Calculated properties

Q: What does r2SCAN give for a strontium atom occupying a calcium lattice site in Ca1 Pd5 (space group P6/mmm) ((0001)-oriented, in-plane biaxial strain of +1.6%, 1 of 6 sites doped) (remark: doubtful: it includes the strain energy of another functional's geometry)?
A: The substitutional energy is -0.10 eV.

Task: estimate the PBEsol result for C3 Si2 Ta1 (space group P3m1).
Answer: lattice parameter a 3.163 Å and c-axis lattice parameter 15.98 Å

Q: What does PBEsol give for Ge1 N2 O1 Si1 (space group P21)?
A: The shortest interatomic contact is 1.633 Å.

Task: estimate the r2SCAN result for a sheet of CdI2-type magnesium diiodide (N = 2 layers).
Answer: ionization energy 6.72 eV

Q: What does PBE0@PBE give for the (11-20) surface of NaSbTe2 (space group R-3m) (6.5 Å film)?
A: The ionization energy is 4.84 eV.

Task: estimate the r2SCAN result for a neutral gallium antisite on the arsenic site (next to 3 Ga and 1 In) in As3 Ga2 In2 Sb1 (space group R3m) (calculated in a cell of 32 atoms).
Answer: average outward displacement of the defect's nearest neighbors -0.066 Å and max. displacement of host atoms 0.125 Å

Q: What does LDA give for Ag1 Cu1 Mg2 Ni2 Y4 (space group Amm2)?
A: The theoretical band-gap energy is 0.00 eV.

Q: What does SCAN give for a phosphorus atom occupying a sulfur lattice site (site 3 of 4) in Nb1 S8 W3 (space group Pmm2) (on 1 of 16 sublattice sites) (remark: doubtful)?
A: The DOS near EF (about ±0.4 eV) is 0.318 states/eV per atom.

Task: estimate the PBEsol result for Br1 Cl2 H2 K1 O1 (space group Pc).
Answer: E_f -1.12 eV atom⁻¹

Task: estimate the r2SCAN+D3(BJ) result for Hf1 S1 Se1 (space group C2/m).
Answer: harmonic average of the effective mass of holes over crystal directions 0.316 m0

Q: What does LDA give for a tin atom occupying an indium lattice site (site 1 of 2) in diindium pentatelluride (space group Cmc21) (12.5% Sn doping)?
A: The theoretical occupied-unoccupied gap is 0.000 eV.

Task: estimate the rev-vdW-DF2 result for an antimony atom occupying a tin lattice site in alpha-tin(II) oxide (space group P4/nmm) (25% Sb doping).
Answer: lattice parameter a 3.810 Å, c-axis lattice parameter 4.642 Å, average bond length at the dopant site (4 nearest neighbors) 2.188 Å and volumetric strain based on volume per atom -5.960 %

Task: estimate the PBEsol result for B2 RuAl (space group Pm-3m).
Answer: DOS near EF (about ±0.2 eV) 0.806 states/eV per atom and average vF 5.494 10⁵ m/s

Task: estimate the PBEsol result for a neutral Si vacancy (site 3 of 4) in SnSi4CGe4 (space group Cm) (30-atom cell, from the pure elements).
Answer: E_form 0.96 eV

Q: What does PBE give for Ga7 Pt3 (space group Im-3m)?
A: The DOS near EF (about ±0.4 eV) is 0.228 states/eV per atom.

Q: What does rev-vdW-DF2 give for a sheet of GST-124 (space group R3m) (1-layer)?
A: The E_f is -0.06 eV atom⁻¹.